Simulation summary

Formula	Symmetry	System	Method	Result
aluminum niobate (AlNbO₄)	F-43m	-	r2SCAN	lowest optical phonon at the zone centre (negative if imaginary) 43.21 cm⁻¹
Sc2InYN4	P4mm	-	PBEsol	lowest optical phonon at the zone centre (negative if imaginary) 106.8 cm⁻¹; mean lattice thermal conductivity at 300 K 9.727 W/(m K); lattice thermal conductivity across the c axis at 300 K 11.16 W/(m K); lattice thermal conductivity along the c axis at 300 K 6.864 W/(m K); mean lattice thermal conductivity at 300 K with a single isotope of each element 9.731 W/(m K)
PbCdSn2Se4	P2/m	+1.6% biaxial strain in the (001) plane, other dimensions held	r2SCAN	lowest optical phonon at the zone centre (negative if imaginary) -41.75 cm⁻¹
Y3Rh2Ag	P4/mmm	+0.75% biaxial strain in the (001) plane	HSE06	lowest optical phonon at the zone centre (negative if imaginary) 55.99 cm⁻¹
manganese diantimonide (MnSb₂)	Pnnm	-	PBEsol	lowest optical phonon at the zone centre (negative if imaginary) 78.18 cm⁻¹
gallium tantalate (GaTaO₄)	F-43m	-	r2SCAN	lowest optical phonon at the zone centre (negative if imaginary) 18.93 cm⁻¹; mean electronic relative permittivity 2.248; long-wavelength refractive index (mean over directions) 1.499; birefringence (extraordinary less ordinary index) 0.000
MgCdSSe	Pmm2	+0.8% biaxial strain in the (010) plane	PBEsol	lowest optical phonon at the zone centre (negative if imaginary) 62.96 cm⁻¹; mean lattice thermal conductivity at 300 K 8.155 W/(m K); mean lattice thermal conductivity at 300 K with a single isotope of each element 8.424 W/(m K)
CdHe₂SnF₆	Fm-3m	-	SevenNet-l3i5 (machine-learned potential)	lowest optical phonon at the zone centre (negative if imaginary) -160.6 cm⁻¹